| Crystal | System | Functional | Remark | Formation enthalpy [eV] |
|---|---|---|---|---|
| BiGeScTe4 | V_Sc^{0} in a sheet, 28-atom cell, from the pure elements | GGA-PBEsol | doubtful: the cell, or its vacuum, may be too small for this result | 3.9 |